{"compound": "(1 3 1)-oriented Cr3 Mo1 surface", "space_group": "Cmcm", "method": "r2SCAN meta-GGA", "work function [eV]": 3.87}
{"compound": "Ca4 H14 Mg3", "space_group": "P-62m", "system": "start: r²SCAN", "method": "GW (G0W0 from r²SCAN)", "calculated band gap [eV]": 5.56}
{"compound": "(0 0 1)-oriented O2 Ti5 surface", "space_group": "C2/c", "method": "r2SCAN meta-GGA", "work function [eV]": 3.04}
{"compound": "Na1 O6 Sb1 Sr1 Zr1", "space_group": "F-43m", "method": "r²SCAN+rVV10", "net moment [μB per atom]": 0.00}